First-principles data

Crystal, Symmetry, Method, Remark, Mixing energy relative to Cs2CaCl2I2 and Cs2CaBr2I2 in the I4/mmm structure [meV/atom]
Cs2CaBrClI2, Immm, HISS+SOC, doubtful: it includes the strain energy of another functional's geometry, 0.417